a free-standing (110) film of 4 cation layers cut from α-PbO2-type (Pbcn) GeO2, indexed on a 4.3 × 5.3 × 4.8 Å cell, with 3 H2O taken up on each face per 33 Å² cell / r²SCAN+rVV10 (remark: not checked against measurements) / surface stress along the cell's 4.77 Å edge (positive if tensile): -1.60 N/m / surface stress perpendicular to the cell's 4.77 Å edge (positive if tensile): -0.19 N/m / magnitude of the shear surface stress along the cell's 4.77 Å edge: 0.00 N/m